The (010) surface of AgBi2O3F (P21/m) (3.5 Å film) was studied in DFT (r2SCAN), where its electron affinity χ equals 2.3 eV.

a (100)-oriented ZnLiNaO$_2$ surface (C2/m, monoclinic) (slab thickness = 5.3 Å) was studied in SCAN+rVV10, where its electron affinity χ equals 1.7 eV.

Within DFT (r2SCAN), a (010)-oriented Al$_3$PAs$_2$ surface (Imm2, orthorhombic) (slab thickness = 6.0 Å) is found to have an electron affinity χ of 5.0 eV.

a (010)-oriented Sr$_5$BaO$_6$ surface (C2/m, monoclinic) (slab thickness = 16.5 Å) was studied in DFT (r2SCAN), where its electron affinity χ equals 1.1 eV.

Within mTASK, a (010)-oriented AlCuSeTe surface (Cc, monoclinic) (slab thickness = 4.1 Å) is found to have an electron affinity χ of 2.2 eV.

a (11-20)-oriented Zn$_3$CdSe$_2$Te$_2$ surface (R3m, rhombohedral) (slab thickness = 4.2 Å) was studied in r2SCAN+D4, where its electron affinity χ equals 3.1 eV.

a (10-10)-oriented cesium dibromoiodide surface (R-3m, rhombohedral) (slab thickness = 7.4 Å) was studied in hybrid DFT (HSE06), where its electron affinity χ equals 3.7 eV.

a (001)-oriented Sc$_2$YN$_3$ surface (P4/nmm, tetragonal) (slab thickness = 13.8 Å) was studied in r2SCAN+rVV10, where its electron affinity χ equals 2.5 eV.

A (100) slab of Ag2AsNaO4 (I-42m) (7.4 Å film) was studied in DFT (r2SCAN), where its electron affinity χ equals 5.1 eV.

Within DFT (r2SCAN), a (010)-oriented LiNaTe surface (Pnma, orthorhombic) (slab thickness = 6.8 Å) is found to have an electron affinity χ of 2.4 eV.

Within BLYP, the (11-20) surface of MgPb3SnS5 (R3m) (6.1 Å film) is found to have an electron affinity χ of 3.5 eV.

Within optB88-vdW, a (10-10)-oriented RhKSe$_2$ surface (P-3m1, trigonal) (slab thickness = 9.9 Å) is found to have an electron affinity χ of 3.6 eV.